DFT (r2SCAN) gives ZnNiBa6 (space group P-31c) a bulk modulus of 11 GPa. LDA (VWN) gives Ga2Cu4TiSc (space group P4/mmm) (remark: doubtful: the smearing may have much effect on the result) a net magnetic moment of 0.00 μB per atom. hybrid DFT (HSE06) gives Ac2O3 (space group P-3m1) (-1% (0001) biaxial strain) a calculated band gap of 4.97 eV. hybrid DFT (HSE06) gives Ti3SiC4 (space group P-6m2) a calculated band gap of 0.00 eV. optB88-vdW predicts that PdCo3GeSi3 (space group R3) (at 20 GPa) has a volume of 11.2 Å³ per atom. SCAN+rVV10 predicts that TaNa3O4 (space group I-42m) has a calculated band gap of 4.17 eV. hybrid DFT (HSE06) gives CdZn4Hf6Si (space group Cmmm) a density of states within about 0.4 eV of the Fermi level of 0.600 states/eV per atom. HSE12+SOC predicts that UIrGa5 (space group P4/mmm) has a density of states within about 0.2 eV of the Fermi level of 0.359 states/eV per atom. hybrid DFT (HSE06) gives CdPb2S2Se (space group Immm) a density of 7.332 g/cm³ and a mean distance to the nearest neighbour of 2.867 Å. WC predicts that AuCdBa6 (space group I4/mmm) has a density of states within about 0.2 eV of the Fermi level of 1.061 states/eV per atom. EAM (force field) gives Co14PtFe (space group Amm2) a volume of 11.3 Å³ per atom. MACE-MPA-0 (machine-learned potential) predicts that Zn3CdS2Se2 (space group Cmm2) has a formation energy of -0.72 eV per atom. DFT-PBEsol predicts that Ir3Ca2As4 (space group P4mm) (uniaxial strain ∥ [001]: -1.5%) has a volume of 18.5 Å³ per atom. DFT (r2SCAN) gives a sheet of ZrS2 a mean electron effective mass of 0.53 electron masses. As measured, CO2 (cubic) at ambient pressure has a refractive index of 1.4 (at 589 nm, solid CO2). G0W0+BSE predicts that CO2 (space group Pbcn) (at p = 4.5 GPa) has a binding energy of the lowest direct exciton of 3.912 eV and a refractive index at 589 nm with excitons of 1.536. GLLB-SC predicts that ordered In0.5Al0.5Se (space group I-42d) (at p = 0.5 GPa) has a hole mass (harmonic mean over directions) of 0.500 m_e. MACE-MPA-0 (machine-learned potential) gives Ag3Pt2 (space group I4/mmm) a shear modulus (Hill average) of 42.10 GPa, a Young's modulus (Hill average) of 113.6 GPa, an elastic constant C11 of 224.2 GPa, an elastic constant C12 of 58.13 GPa, an elastic constant C13 of 103.4 GPa and an elastic constant C33 of 154.9 GPa. DFT (r2SCAN) gives Bi6Sn3Ce2La (space group C2/m) (+3% [010] uniaxial strain, lateral dimensions fixed) a calculated band gap of 0.00 eV. DFT (r2SCAN) predicts that BeHgZn3Se5 (space group C222) (C2 order with 40% unlike pairs) has a volume of 22.8 Å³ per atom. DFT-PBEsol gives La2FeIr4Ga3 (space group P-4m2) (remark: not the ground state) a transverse speed of sound in a polycrystal of 1.778 km/s and an elastic Debye temperature of 227.1 K. hybrid DFT (HSE06) gives KFr3Br4 (space group Cmmm) (uniaxial strain ∥ [010]: +3%) a volume of 49.9 Å³ per atom. r²SCAN-L predicts that ordered Hf0.5Ti2.5Sn2 (space group P4/m) has a density of states within about 0.2 eV of the Fermi level of 0.907 states/eV per atom. DFT-PBEsol gives VBPO (space group P4/nmm) a density of states within about 0.2 eV of the Fermi level of 0.486 states/eV per atom, a spin polarisation near the Fermi level of 44.00 % and a largest spin moment on one atom of 2.077 μB. DFT-PBEsol predicts that Ga7AlN8 (space group Cm) (at 8 GPa) has a volume of 10.8 Å³ per atom.